Formula & Space group & Case & Functional & Remark & Result \\
\hline
Cu2Ga2S3Te & C2 & As substituting for S (site 1 of 2), 1 in 12 & TASK & doubtful & total spin magnetic moment of the cell 0.325 Bohr magnetons; maximum spin magnetic moment on a single atom 0.055 Bohr magnetons \\
(100)-oriented Ti2NbVO8 surface & Imm2 & 9.8 Å slab & DFT-r2SCAN & - & avg. NN distance rNN 1.871 Å; separation of the film's two opposite outermost atomic planes 9.008 Å; minimum interatomic distance 1.663 Å \\
(001)-oriented CrAsTe surface & P213 & 12.5 Å slab & DFT-r2SCAN & - & magnetic moment 1.00 μ_B/atom \\
WPO5 & C2/c & - & DFT-r2SCAN & - & N(E) within ~0.4 eV of EF 0.406 states/eV per atom \\
LiAgIn4Se6I2 & P1 & - & PET-MAD-S 1.6 (machine-learned potential) & - & atomic volume 30.8 Å^3/atom \\
Ba4Mg4Ag4Al3Ga & R3m & - & PET-OMAD-S (machine-learned potential) & - & K0 33 GPa \\
1T-TiS2 & - & substitutional As impurity at the Ti site, 1 out of 9 & HSE06+D3(BJ) & doubtful: it includes the strain energy of another functional's geometry & substitutional energy 4.92 eV \\
Ga3Al2N2Sb2P & Cm & - & DFT-r2SCAN & - & density ρ 5.043 g/cm3; avg. NN distance rNN 2.143 Å; a 19.53 Å; b-axis length 3.671 Å; c lattice constant 5.404 Å; β (conventional cell) 105.9 deg \\
Sc3Ru2Ir & P-3m1 & - & DFT-HSE06 & - & N(E) within ~0.4 eV of EF 0.423 states/eV per atom \\
Ti2W2CrMoCo10 & Imm2 & - & DFT-PBEsol & - & atomic volume 11.6 Å^3/atom \\
(10-10)-oriented TiPt2Ga surface & P63/mmc & 7.3 Å slab & DFT-r2SCAN & - & N(E) within ~0.2 eV of EF 0.596 states/eV per atom \\
Mg2Al2Se3Te2 & P-3m1 & two-dimensional (2D) nanosheet, 2 layers thick & DFT (LDA) & - & average electron effective mass 0.30 m₀ \\
Ag2CdSiS3Se & Cm & (010) surface, 15.7 Å film & HISS+SOC & - & IP 6.86 eV \\
ZrVCuAgGa4 & Pmm2 & - & DFT-r2SCAN & doubtful: the cells may be in different spin or electronic states, so their differences needn't come from the stated change & atomic volume 15.9 Å^3/atom \\
(110)-oriented TaCu2Al surface & P4/mmm & 4.0 Å slab & r2SCAN+SOC & - & E_surf 1.85 J/m2 \\
La2Pt8P & Cm & - & HISS & - & N(E) within ~0.4 eV of EF 0.334 states/eV per atom \\
V15Rh & Pm-3m & - & DFT-r2SCAN & - & N(E) within ~0.4 eV of EF 1.383 states/eV per atom \\
Pt9In2Bi & P4/mmm & - & DFT-r2SCAN & - & N(E) within ~0.4 eV of EF 0.473 states/eV per atom \\
chalcopyrite AgAlS2 & - & - & DFT-r2SCAN & - & K0 71 GPa \\
HgO & C2/c & neutral H interstitial, 36-atom cell & r2SCAN+D3(BJ) & - & largest displacement of a host atom 0.309 Å \\
VPd2Ag & P4/mmm & substitutional Cu impurity at the Pd site, 1 out of 16 & HSEsol & - & N(E) within ~0.4 eV of EF 0.571 states/eV per atom \\
portlandite (CaH2O2) & - & - & DFT-HSE06 & - & calculated largest energy gap near the Fermi level 6.028 eV; calculated occupied-unoccupied gap 6.028 eV \\
LaPt3B & Pm & - & DFT-HSE06 & - & N(E) within ~0.4 eV of EF 0.125 states/eV per atom \\
Cs2Te3 & Cmc21 & - & DFT-r2SCAN & - & ΔEf -0.92 eV atom⁻¹ \\